Task: estimate the r2SCAN molecular dynamics result for the recoil ejection of Hf from the surface of hydroxylated monoclinic HfO2(001), with 7.6 bridging OH per nm², then modified (OH replaced by F: 5.7 per nm²) (kick along the outward normal to the Hf atom, which has 4 Hf-O and 2 Hf-F bonds to the surface and lies 1.16 Å below the highest atom, 1.06 nm² cell at 0 K, one trajectory after a recoil of 21.52 eV, the departing fragment being the kicked atoms with any ligands that hung on them, less any that have broken away) (remark: may be off, as the trajectory didn't conserve energy well).
Answer: rise of the departing fragment (at 11.8 fs) 0.56 Å, rise of the departing fragment (at 22.3 fs) 1.01 Å, rise of the departing fragment (at 35.8 fs) 1.54 Å, rise of the departing fragment (at 49.3 fs) 2.02 Å, rise of the departing fragment (at 65.8 fs) 2.54 Å and rise of the departing fragment (at 85.3 fs) 3.02 Å

Q: What does r2SCAN molecular dynamics give for the recoil ejection of Cl from the surface of (111) face of silicon with every top atom singly terminated by hydrogen and a subsequent HCl loading of 2.6 nm⁻² (kick along the outward normal to the Cl atom, which has 1 Cl-Si bond to the surface and is outermost, 1.15 nm² cell at 0 K, one trajectory after a recoil of 3.997 eV, the departing fragment being the kicked atoms with any ligands that hung on them, less any that have broken away)?
A: The rise of the departing fragment (at 12.9 fs) is 0.59 Å, the rise of the departing fragment (at 23.67 fs) is 1.02 Å, the rise of the departing fragment (at 39.07 fs) is 1.52 Å, the rise of the departing fragment (at 65.47 fs) is 2.02 Å, the rise of the departing fragment (at 98.47 fs) is 2.50 Å and the rise of the departing fragment (at 212.87 fs) is 3.01 Å.